Calculated properties

At the harmonic transition-state theory on rev-vdW-DF2 level, HBr(ads) → Br(ads) + H(ads) on Al$_3$Ti(110) (Al termination) with 8.6 Br nm⁻² preadsorbed (periodic surface cell of 1.4 square nanometres) (remark: this method missed its lab check on clean surfaces' barriers; the surface itself rearranges; the layer rearranges into a lower form than its reference; the layer has a lower arrangement that the search missed; counts from the reactant's rearranged layer; may include a further rebuilding of the surface) shows a log10 of the forward rate constant in s⁻¹ (200 °C) of 2.0, a log10 of the forward rate constant in s⁻¹ (300 °C) of 3.6 and a log10 of the forward rate constant in s⁻¹ (400 °C) of 4.7.
At the r²SCAN level, an O vacancy with added 2 H near the interface of Al2O3 on Ge(001) (0.4 Å into the amorphous Al2O3 from interface 1, the upper (001) face of Ge against Al2O3) (remark: one site in one model; includes a wider rearrangement of the stack; the carrier is trapped on other atoms nearby; its rebonding leaves an atom further out short of a bond; not checked against measurements) shows a binding energy (positive if bound) relative to 2 free H atoms (charge -1 before and after) of 4.71 eV and a binding energy (positive if bound) relative to 2 free H atoms (charge -2 before and after) of 4.55 eV.
At the r²SCAN level, H in an interstitial position (H$_\text{i}$) in ordered ZnSe$_{0.25}$S$_{0.75}$ (P$\bar{4}$3m) (alloy with an ordered atomic arrangement) shows a Bader charge of the H atom (defect charge +1) of -0.03 e and a Bader charge of the H atom (defect charge -1) of -0.53 e.
According to HSE06 on r²SCAN geometries, an O atom (bonded to 3 Ga; 2.88 Å from the defect) at an O vacancy holding one H (charge -1; as H on metal; the missing O was bonded to 3 Ga; nearest metals Ga at 1.4 Å, Ga at 1.9 Å, Ga at 2.0 Å, Ga at 3.2 Å and Ga at 3.5 Å) in a-InGaO (In:Ga = 1:5) (remark: such values missed their lab check; a learned potential made the glass; metals trap two of the electrons, and in HSE06 such forms are almost never as stable as charge +1) has a quadrupole coupling C_Q of ¹⁷O of 5.77 MHz.
At the r²SCAN+rVV10 level, an unsupported w-GaN(0001) film (P6_3mc, 7 cation layers) (2×2 cell, 3 pairs of OH⁻ (+ face) and H⁺ (− face), 1 Ga → Sc per 35 Å² cell, dopants in the outermost cation plane at the + face) (remark: not checked against measurements) shows a mean change on doping in the bond vectors of cation layer 1 (counted from the polarization's positive face) of 0.14 Å, a mean change on doping in the bond vectors of cation layer 2 (counted from the polarization's positive face) of 0.04 Å, a mean change on doping in the bond vectors of cation layer 3 (counted from the polarization's positive face) of 0.01 Å, a mean change on doping in the bond vectors of cation layer 4 (counted from the polarization's positive face) of 0.00 Å, a mean change on doping in the bond vectors of cation layer 5 (counted from the polarization's positive face) of 0.00 Å and a mean change on doping in the bond vectors of cation layer 6 (counted from the polarization's positive face) of 0.00 Å.
At the harmonic transition-state theory on optB88-vdW//rev-vdW-DF2 level, the reaction Ti(C6H6)2* → Ti(cyclo[CCHCHCHCHCH])(C6H6)* + H* on Si-terminated C54-TiSi2(111) precovered with 5.5 I per nm² (periodic surface cell of 1.82 square nanometres) (remark: the same calculation in rev-vdW-DF2 missed its lab check on clean surfaces' barriers; the barrier may be too low, as DFT didn't follow the whole path; any barrier to entering the layer is left out; may be too fast, as any rise to the separated fragments isn't counted) shows a log10 of the reaction probability per collision from the gas (300 °C, if the layer doesn't block it) of -1.3.
According to r²SCAN+rVV10, tetragonal (P42/nmc) Hf0.25Zr0.75O2 with Y on 6.25% of the cation sites and compensating vacancies on 1.56% of the O sites (stress-free, one quasi-random Zr23Hf7Y2O63 cell) (remark: not checked against measurements) has a mean optical permittivity of 4.96.
According to r²SCAN ΔSCF, the Ti-O pair (Ti$_\text{Mo}$–O$_\text{S}$) in 2H-MoS$_2$ (2H polytype, at the measured lattice, charge -2, atom: Mo with 1 O at 2.06 Å and 5 S at 2.39 to 2.41 Å, 2.1 Å from the defect) (remark: such values missed their lab check, which had only other elements) has a core-level Mo 3d binding-energy shift (relative to the perfect crystal) of -0.76 eV, an initial-state part of the Mo 3d shift (relative to the perfect crystal) of -0.73 eV and a final-state (screening) part of the Mo 3d shift (relative to the perfect crystal) of -0.03 eV.
At the harmonic transition-state theory on RPBE//rev-vdW-DF2 level, the reaction Ni(tmeda)Cl* + AlH3Cl* → NiH(tmeda)Cl* + AlH2Cl* on Al-terminated Ni2Al3(10-11) (tmeda: tetramethylethylenediamine) (remark: the barrier may be far too high, as the path may not begin at the reactant's lowest pose; only an estimate, as no saddle converged) shows a log10 of the forward rate constant in s⁻¹ (200 °C, per site at unit coverages) of 4.6, a log10 of the forward rate constant in s⁻¹ (300 °C, per site at unit coverages) of 6.1, a log10 of the forward rate constant in s⁻¹ (400 °C, per site at unit coverages) of 7.1 and a log10 of the backward rate constant in s⁻¹ (300 °C, per site at unit coverages) of 6.7.
According to PBEsol on HSE06 geometries, an O vacancy with added N (charge +5; 1.4 Å into the amorphous SiO2 from the interface; nearest its centre are N at 0.0 Å, O at 1.2 Å and O at 1.3 Å) in a stack of o-Hf$_{0.5}$Zr$_{0.5}$O$_2$(100)/a-SiO$_2$ heterostructure (remark: atoms' shifts narrowly missed their lab check; one small model of the interface; the alloy is an ordered stand-in; includes a wider rearrangement of the stack; atoms move off their sites) has an initial-state Hf 4f binding-energy shift caused by the defect (one atom 3.1 Å from the defect's centre) of 1.03 eV, an initial-state O 1s binding-energy shift caused by the defect (one atom 3.2 Å from the defect's centre, the lower in value of 2 sorts there) of 1.17 eV, an initial-state O 1s binding-energy shift caused by the defect (one atom 3.2 Å from the defect's centre, the higher in value of 2 sorts there) of 1.84 eV, an initial-state Si 2p binding-energy shift caused by the defect (one atom 3.3 Å from the defect's centre) of 2.04 eV, an initial-state O 1s binding-energy shift caused by the defect (one atom 3.3 Å from the defect's centre) of 1.53 eV and an initial-state O 1s binding-energy shift caused by the defect (one atom 3.4 Å from the defect's centre, the lower in value of 2 sorts there) of 0.91 eV.
At the ωB97M-V/SMD//B3LYP-D4 level, H$_2$O$_2$-mediated cleavage of the Ta–N bond in aqueous solution (O–O bond preserved, oxidised tantalum nitride surface modelled as a TaO(OH)$_2$-NHTaO(OH)$_2$ cluster) (3 extra explicit H2O, [etchant] = 1 M, incoming ligand coordinates to the metal first) (remark: this method missed its lab check; includes the metal's uptake of water; the metal may hold too few waters; forms with a further bridge, which can be much lower, were left out) shows an electronic energy of the product complex relative to the separated reactants of -260.8 kJ/mol.
At the rev-vdW-DF2//r²SCAN+rVV10 level, the etch step (*Si)SiF3 + Br(g) → *Si• + SiBrF3(g) (Br• breaking the last Si-Si back bond; once the site has reacted with 2 F2) on Si(100) 2×1 with both atoms of every dimer bearing one F (in-plane supercell area: 1.18 nm2) (remark: r2SCAN+rVV10 missed its lab check on barriers; a barrierless path may exist; semilocal DFT tends to lower or remove radicals' barriers) shows an activation barrier (from the adsorbed state) of 0.20 eV.
At the transition-state theory on r²SCAN+rVV10 level, the ligand transfer F* + CH3OH → OCH3* + HF, which hands OCH3 to a top Ga atom (originally bonded to 3 F and 2 O) on F-terminated β-Ga$_2$O$_3$(010) (11.6 F/nm²) (in-plane supercell area: 1.37 nm2) (remark: this method missed its lab check on barriers; the products lie above the transition state; the surface is metastable, as it has a lower form) shows a log10 of the rate constant of crossing the barrier in s⁻¹ (from the adsorbed state, 150 °C) of -0.2, a log10 of the rate constant of crossing the barrier in s⁻¹ (from the adsorbed state, 250 °C) of 2.4 and a log10 of the rate constant of crossing the barrier in s⁻¹ (from the adsorbed state, 350 °C) of 4.2.
At the optB88-vdW//rev-vdW-DF2 level, the reaction AlH3(N(CH3)3)* → AlH2(N(CH3)3)* + H* on Ir(111) precovered with 1.9 hfac per nm² (1.61 nm² cell, hfac: hexafluoroacetylacetonate) (remark: the same calculation in rev-vdW-DF2 missed its lab check on clean surfaces' barriers; the clean surface's value is doubtful; the clean surface's cell may differ in width) shows an energy of the transition state less that on the clean surface, both relative to the gas of -0.54 eV.
At the PBEsol level, Ta diffusion along the (21-31) twin boundary in hcp Ru (remark: the same calculation in r2SCAN missed its lab check) shows a segregation energy from its most stable site in bulk Ru (negative if bound) of -0.64 eV.
At the r²SCAN-D4//ωB97X-D3(BJ) level, gaseous IrO2I2 (name: diiododioxoiridium) (remark: not checked against measurements; this method's vertical and adiabatic electronic energies are in an impossible order, so at least one is poor) shows an adiabatic ionization energy (the cation is rearranged) of 8.93 eV.
According to r²SCAN, P bound to the N vacancy in TaN (P$\bar{6}$2m) (5 Ta and 2 N around the phosphorus atom) (remark: not checked against measurements; the small cell strains the interstitial, raising its energy) has a binding energy of interstitial P to the vacancy (positive if they attract, without zero-point energy) of 4.17 eV and a binding energy of interstitial P to the vacancy (positive if they attract, with zero-point energy) of 4.16 eV.
At the RPBE level, an individual Pt atom on the (110) surface of Rh (remark: the same calculation in r2SCAN+rVV10 missed its lab check on metal adatoms) shows an adsorption energy from the free atom (negative if bound) of -4.870 eV.
According to PBEsol on r²SCAN geometries, substitutional P on the Ru site in amorphous Ru$_{50}$Zr$_{50}$ (mean value over the sites sampled) (remark: not checked against measurements; a learned potential made the glass) has a substitution energy (against bulk P and bulk Ru) of -1.65 eV.
According to r²SCAN molecular dynamics, the recoil ejection of AlF from the surface of fluorinated α-Al$_2$O$_3$(1$\bar{1}$02) with 8.2 terminal F and 8.2 bridging F per nm² (one trajectory at a recoil energy of 21.16 eV, collective outward-normal kick to AlF including bridging ligands, 5 Al-O and 2 F-Al surface bonds, Al 3.19 Å below the highest atom, 1.22 nm² cell, 0 K, departing species defined as the kicked atoms and any ligands hanging on them, excluding any that split off) has a magnetic moment within the departing fragment's atomic spheres (at 59.94 fs) of 0.00 μB, a magnetic moment within the departing fragment's atomic spheres (at 72.04 fs) of 0.00 μB, a magnetic moment within the departing fragment's atomic spheres (at 87.09 fs) of 0.00 μB, a magnetic moment within the departing fragment's atomic spheres (at 105.87 fs) of 0.00 μB, a magnetic moment within the departing fragment's atomic spheres (at 122.83 fs) of 0.00 μB and a magnetic moment within the departing fragment's atomic spheres (at 140.15 fs) of 0.00 μB.
According to r²SCAN on HSE06 geometries, a substitutional Ir impurity (Ir$_\text{C}$) in diamond (C) (charge 0, spin 1/2, about C3v symmetry, nucleus: C with 3 C at 1.50 Å and 1 Ir at 1.84 Å, 1.84 Å from the atom with the most spin) has a net spin on the atom (in its Voronoi cell) of 0.274 electrons.
At the B2GP-PLYP-D3(BJ)//ωB97X-D3(BJ) level, the gas-phase dissociative electron attachment e⁻ + YH(NEtMe)2 → YH(NEtMe)⁻ + NEtMe (remark: not checked against measurements) shows a thermochemical threshold energy at 0 K of 3.02 eV.
At the HSE06 level, Mn in an interstitial position (Mn$_\text{i}$) in cubic BP (Δμ$_i$ = 0 for all elements, relative to the elemental phases) (remark: a lower state may be missing; a hybrid suits this metal reservoir poorly; not checked against measurements) shows a formation energy with Fermi level in mid gap of 4.00 eV, a most stable charge with Fermi level in mid gap of 1 e, a formation energy with Fermi level at valence band top (charge +2) of 2.79 eV, a formation energy with Fermi level at valence band top (charge +1) of 3.02 eV, a formation energy with Fermi level at valence band top (charge 0) of 4.02 eV and a formation energy with Fermi level at valence band top (charge -1) of 5.74 eV.
At the HSE06 level, the Ti-Si pair (Ti$_\text{Hf}$–Si$_\text{Hf}$) in o-HfO$_2$ (Pca2$_1$) (charge -3, spin 3/2, about C1 symmetry, nucleus: O with 3 Hf at 2.07 to 2.18 Å, 4.56 Å from the atom with the most spin) (remark: a state with opposed spins is lower; the ground state is unsure; the electron may be partly the host's own) shows a net p spin on the atom (in its PAW sphere) of 0.013 electrons.
According to rev-vdW-DF2 on r²SCAN+rVV10 geometries, one triplet O2 molecule in amorphous GeSe$_2$ network (single-cell bottleneck, center-to-nearest-atom distance 2.12 Å in the pristine glass, closest approach 2.76 Å between O and Se) (remark: not checked against measurements; a learned potential made the glass; the search can miss sites where the gas takes an electron or reacts; the top is approximate, as no saddle converged) has a barrier to permeation (highest point of the easiest path through the glass, relative to the free gas) of 0.46 eV and a barrier to diffusion (highest point of the easiest path through the glass, relative to the lowest site) of 0.69 eV.
According to r²SCAN+rVV10, perovskite SrTiO3 with 1 Bi for Sr and 1 Sc for Ti in 8 formula units (one quasi-random cell, stress-free) (remark: not checked against measurements) has an energy relative to 0.875 perovskite SrTiO3 + 0.125 perovskite BiScO3 of 57.3 meV per formula unit.
At the binary-encounter-Bethe (BEB) theory on G0W0 levels//ωB97X-D3(BJ) level, gaseous SeH(SH) (name: hydrido(sulfanyl)selenium) (remark: not checked against measurements) shows an electron energy at the peak of the ionization cross section of 58 eV.
According to RPBE, an ordered alloy formed by replacing 1 out of every 8 Ga atoms with Al in GaAs (F$\bar{4}$3m) (electrically neutral F$\bar{4}$3m cell of Ga$_7$AlAs$_8$, shear loading along [11$\bar{2}$] on (111), fully relaxed apart from the imposed shear) (remark: not checked against measurements; another distortion may set in much earlier; earlier instabilities weren't tested) has an ideal shear strength (first peak of the true stress) of 5.31 GPa, an engineering shear strain at the peak stress of 31.5 % and a change in the ideal shear strength from the pure host's of 0.2 %.
At the ωB97M-V/C-PCM//B3LYP-D4 level, the aqueous cleavage of the Y-O bond of Y(OH)2(H2O)-OSi(OH)3 (a cluster model of a silicate of Y) by OH⁻ (3 further explicit waters, etchant at 1 mol/L, hydrolysis) (remark: this method missed its lab check; the metal has fewer neighbors than in many solids, so may react far more easily than its film; the metal may hold too few waters; ωB97M-V's barriers on metals are below measured ones; forms with a further bridge, which can be much lower, were left out) shows a Gibbs energy barrier at 25 °C (largest rise from the reactants or any minimum reached first) of 43.6 kJ/mol and a log10 of the Eyring rate per bond in s⁻¹ (25 °C, 1 mol/L of etchant) of 5.2.
At the ωB97X-D3(BJ) level, the gas-phase ligand exchange NbCp(CO)4 + AlH3 → NbH(CO)4 + AlH2Cp shows a transition-state entropy at 298 K and 1 bar (relative to the separated reactants, singlet path, step 1 of 2) of -166.7 J/(mol K) and a zero-point contribution to the transition-state enthalpy (relative to the separated reactants, singlet path, step 1 of 2) of 8.2 kJ/mol.
According to r²SCAN+rVV10, a single Pb atom adsorbed on monolayer 1T-ZrS$_2$ (remark: this method missed its lab check on barriers; may depend on the cell and k-mesh) has a hopping diffusion barrier in the easiest direction of 0.406 eV.
At the HSE06 on r²SCAN geometries level, an O atom (bonded to 1 In, 1 Ga and 2 Zn at 1.90 to 2.20 Å) in amorphous In-Ga-Zn oxide (In:Ga:Zn = 3:1:1) (defect-free, quenched sample 5) (remark: such values missed their lab check; a learned potential made the glass) shows a quadrupole coupling C_Q of ¹⁷O of -1.49 MHz.